At the TASK level, interstitial H near the interface of SiO2 on relaxed Si0.25Ge0.75(001) (8.7 Å from interface 1 toward the Si<sub>0.25</sub>Ge<sub>0.75</sub> bulk, bonded to 1 Ge and 1 Si when q = +1, to 1 Si when q = -1) (remark: one site in one model; its depth differs with its charge; the same calculation in HSE06 missed its lab check) shows a +1/-1 trap level above the Si<sub>0.25</sub>Ge<sub>0.75</sub> valence band edge of 0.34 eV.